Q: What does PBEsol give for monoclinic HgZnSe2 (space group Cm, monoclinic) (at 4 GPa)?
A: The lowest zone-center optical phonon frequency (negative if imaginary) is 12.50 cm-1.

Task: estimate the PET-OMAD-S (machine-learned potential) result for monoclinic SrLaN4 (space group C2, monoclinic).
Answer: lowest zone-center optical phonon frequency (negative if imaginary) 93.91 cm-1

Q: What does MACE-MPA-0 (machine-learned potential) give for tetragonal BaAuSiGe2 (space group I4mm, tetragonal)?
A: The lowest zone-center optical phonon frequency (negative if imaginary) is 79.59 cm-1.

Task: estimate the PET-OMat-S (machine-learned potential) result for rhombohedral In2Al2PSb3 (space group R3m, rhombohedral) (-2% biaxial strain in the (0001) plane).
Answer: lowest zone-center optical phonon frequency (negative if imaginary) 26.46 cm-1

Task: estimate the r2SCAN result for tetragonal GePb3 (space group I-42d, tetragonal).
Answer: lowest zone-center optical phonon frequency (negative if imaginary) 10.47 cm-1

Q: What does PET-OMAD-S (machine-learned potential) give for monoclinic CsAlSe3 (space group Cc, monoclinic) (+1.6% biaxial strain in the (001) plane)?
A: The lowest zone-center optical phonon frequency (negative if imaginary) is 22.88 cm-1.

Q: What does PET-OMAD-S+D3(BJ) (machine-learned potential) give for tetragonal BeZn2CdTe4 (space group P-42m, tetragonal)?
A: The lowest zone-center optical phonon frequency (negative if imaginary) is 46.95 cm-1.

Task: estimate the HSE06 result for monoclinic BiInF4 (space group C2/c, monoclinic).
Answer: lowest zone-center optical phonon frequency (negative if imaginary) -92.73 cm-1

Q: What does PBEsol give for AlB2-type chromium diboride (+1.5% shear strain between [1-100] and [11-20])?
A: The lowest zone-center optical phonon frequency (negative if imaginary) is 420.0 cm-1.

Task: estimate the PET-MAD-S 1.6 (machine-learned potential) result for hexagonal BaPt2Zn3 (space group P6/mmm, hexagonal).
Answer: lowest zone-center optical phonon frequency (negative if imaginary) 71.01 cm-1

Task: estimate the HSE06 result for TaGe (space group I41md).
Answer: lowest zone-center optical phonon frequency (negative if imaginary) 87.92 cm-1

Task: estimate the PET-OMat-S+D3(BJ) (machine-learned potential) result for monoclinic antimony(III) oxide fluoride (space group P21, monoclinic).
Answer: lowest zone-center optical phonon frequency (negative if imaginary) 91.76 cm-1